At the PBE level, ordered Ge2.5Si0.5N4 (I-4, #82) shows a formation energy of -0.11 eV/atom.

At the LDA level, Ga5PAs2Sb2 (Cm, #8) shows a formation energy of -0.25 eV/atom.

According to PBE, BaMg4Si3 (P4/mmm, #123) has a formation energy of -0.28 eV/atom.

At the PBE level, La2RuAlO6 (P4/mmm, #123) (remark: doubtful: it includes the strain energy of another functional's geometry) shows a formation energy of -2.63 eV/atom.

At the MACE-MPA-0 (machine-learned potential) level, SrPbRu2O6 (Pmma, #51) (Pmma ordering, 33% unlike pairs) shows a formation energy of -1.51 eV/atom.

At the PBE level, La6CoNi6Al16 (Fm-3m) shows a formation energy of -0.47 eV/atom.

At the PBEsol level, WPt (P4/mmm, #123) shows a formation energy of -0.21 eV/atom.

At the SCAN level, zinc-blende GaP (F-43m) (remark: doubtful: it includes the strain energy of another functional's geometry) shows a formation energy of -0.45 eV/atom. In the lab, it shows a formation enthalpy of -24.9 kcal/mol (sphalerite, 298 K, from cell with black phosphorus, emf).

At the WC level, Pb2SnTiO6 (P4/mmm, #123) (remark: doubtful: it includes the strain energy of another functional's geometry) shows a formation energy of -1.86 eV/atom.

According to PBEsol, Sr2BiNbO6 (P4/mmm, #123) has a formation energy of -2.37 eV/atom.

According to r²SCAN+D3(BJ), AlB3As4 (Imm2, #44) has a formation energy of 0.15 eV/atom.

At the PBE level, alpha-cristobalite SiO2 (P41212) shows a formation energy of -2.80 eV/atom. As measured, it has a formation enthalpy of -909.5 kJ/mol (α-cristobalite, 298 K).

According to PET-MAD-S 1.6 (machine-learned potential), In5PNSb3 (R3m, #160) has a formation energy of -0.01 eV/atom.

According to SCAN, Mo4AlSe8 (F-43m) (started as F-43m) (remark: doubtful: it includes the strain energy of another functional's geometry) has a formation energy of -0.68 eV/atom.

According to r²SCAN, Mg4SnSiO8 (C2/m, #12) (remark: doubtful: it includes the strain energy of another functional's geometry) has a formation energy of -2.74 eV/atom.

At the PBE level, SrNi5As3 (Cmcm) shows a formation energy of -0.52 eV/atom.